Calculations on CuBaGe2 (Cmcm) with r2SCAN meta-GGA yield an elastic constant (C11) of 79.6 GPa, an elastic constant (C12) of 41.2 GPa, an elastic constant (C13) of 42.5 GPa, an elastic constant (C22) of 95.6 GPa, an elastic constant (C23) of 47.2 GPa and an elastic constant (C33) of 109 GPa. Calculations on LaCuS2O8 (P-3m1) with r2SCAN meta-GGA (remark: elastically unstable) yield an elastic constant (C11) of 107 GPa, an elastic constant (C12) of 78.7 GPa, an elastic constant (C13) of 53.7 GPa, an elastic constant (C33) of 89.7 GPa, an elastic constant (C44) of -7.4 GPa and an elastic constant (C14) of -6.0 GPa. Calculations on PdCrP (P-62m) with r2SCAN meta-GGA yield an elastic constant (C11) of 224 GPa, an elastic constant (C12) of 132 GPa, an elastic constant (C13) of 114 GPa, an elastic constant (C33) of 198 GPa and an elastic constant (C44) of 72.3 GPa. Calculations on AlFeCa2AsO3 (P4/nmm) with r2SCAN meta-GGA yield an elastic constant (C11) of 189 GPa, an elastic constant (C12) of 115 GPa, an elastic constant (C13) of 61.3 GPa, an elastic constant (C33) of 160 GPa, an elastic constant (C44) of 77.0 GPa and an elastic constant (C66) of 116 GPa. Calculations on CaGeS2 (Pmc21) with r2SCAN meta-GGA yield an elastic constant (C11) of 99.3 GPa, an elastic constant (C12) of 47.5 GPa, an elastic constant (C13) of 25.4 GPa, an elastic constant (C22) of 80.1 GPa, an elastic constant (C23) of 7.1 GPa and an elastic constant (C33) of 88.8 GPa. Calculations on CrSmO3 (Pnma) with r2SCAN+U yield an elastic constant (C44) of 97.1 GPa, an elastic constant (C55) of 119 GPa and an elastic constant (C66) of 117 GPa. Calculations on Y3RhPt2Zn2In (Amm2) with r2SCAN meta-GGA yield an elastic constant (C11) of 128 GPa, an elastic constant (C12) of 97.3 GPa, an elastic constant (C13) of 95.3 GPa, an elastic constant (C22) of 147 GPa, an elastic constant (C23) of 82.1 GPa and an elastic constant (C33) of 151 GPa. Calculations on FeAsO (P21/c) with r2SCAN meta-GGA yield an elastic constant (C44) of 38.7 GPa, an elastic constant (C55) of 48.6 GPa, an elastic constant (C66) of 26.6 GPa, an elastic constant (C15) of -15.2 GPa, an elastic constant (C25) of -24.9 GPa and an elastic constant (C35) of -8.4 GPa. Calculations on Ca2Pt2Bi (C2/c) with r2SCAN meta-GGA yield an elastic constant (C46) of 1.0 GPa. Calculations on Os2NdB2 (Fddd) with r2SCAN meta-GGA yield an elastic constant (C11) of 286 GPa, an elastic constant (C12) of 156 GPa, an elastic constant (C13) of 194 GPa, an elastic constant (C22) of 362 GPa, an elastic constant (C23) of 120 GPa and an elastic constant (C33) of 273 GPa. Calculations on Nb5Si (Cmmm) with r2SCAN meta-GGA yield an elastic constant (C11) of 235 GPa, an elastic constant (C12) of 157 GPa, an elastic constant (C13) of 149 GPa, an elastic constant (C22) of 242 GPa, an elastic constant (C23) of 149 GPa and an elastic constant (C33) of 231 GPa. With r2SCAN meta-GGA, we obtain for Ag5Mg7La (Imm2) an elastic constant (C11) of 115 GPa, an elastic constant (C12) of 38.5 GPa, an elastic constant (C13) of 34.4 GPa, an elastic constant (C22) of 110 GPa, an elastic constant (C23) of 31.0 GPa and an elastic constant (C33) of 106 GPa.